Computed values

monoclinic C₃H₄N₄Na₂O₇ [C2/c] by r2SCAN+rVV10 → formation energy -0.70 eV atom⁻¹
PuSbO4(OH)2 [P-1] by r2SCAN → density of states effective mass for electrons 4.5 m₀, CB effective density of states at 300 K 2.4e+20 cm^-3, energy distance to the next-lowest conduction band with the same spin orientation 0.29 eV, ΔE from CBM to opposite-spin CBM 0.85 eV, hole eff. mass 2.9 m₀, m*_DOS,h 3.6 m₀
tetragonal VFe₂Rh [P4/mmm] by r2SCAN → main component Vzz of the EFG tensor at V 0.55 ×10²¹ V/m², asymmetry parameter η of the V EFG tensor 0.00, size of the V NMR quadrupolar coupling CQ 0.690 MHz, highest zero-field quadrupole resonance frequency of the V nuclei 0.148 MHz, main component Vzz of the EFG tensor at Fe -0.93 ×10²¹ V/m², asymmetry parameter η of the Fe EFG tensor 0.18
monoclinic BaPd₂Te₄ [P2₁/m] by r2SCAN+rVV10 → number of electrons in occupied 5p states per Ba atom 6.0, occupied Ba 5p band center relative to the valence band maximum -13.58 eV, number of electrons in occupied 4d states per Pd atom 9.3, occupied Pd 4d band center relative to the valence band maximum -2.70 eV, number of electrons in occupied 5s states per Te atom 1.8, occupied Te 5s band center relative to the valence band maximum -11.06 eV
monoclinic CsHg₂Cl₅ [P2₁/m] by r2SCAN+rVV10 → computed Eg^dir (with SOC) 2.97 eV
orthorhombic (NH₄)₂SO₄ [Pna2₁] by r2SCAN+rVV10 → a-axis hole effective mass 8.4 m₀, hole effective mass along the c axis 35 m₀
trigonal ordered Ba₀.₅Ca₀.₅CuGa [P3̄m1] by r2SCAN → main component Vzz of the EFG tensor at Ga 9.45 ×10²¹ V/m², asymmetry parameter η of the Ga EFG tensor 0.00, size of the Ga NMR quadrupolar coupling CQ 39.1 MHz, highest zero-field quadrupole resonance frequency of the Ga nuclei 19.5 MHz
monoclinic C₁₄H₁₀Cl₂Fe₂O₄Si [C2/c] by r2SCAN+rVV10 → number of electrons in occupied 3d states per Fe atom 6.8, occupied Fe 3d band center relative to the valence band maximum -1.38 eV, number of electrons in occupied 1s states per H atom 0.7, occupied H 1s band center relative to the valence band maximum -6.44 eV, number of electrons in occupied 3p states per Si atom 1.9, occupied Si 3p band center relative to the valence band maximum -2.79 eV